First-principles data

We ran r2SCAN on the (101) surface of MgAg5Al2 [Immm] and found that its γ_surf is 0.83 J/m^2.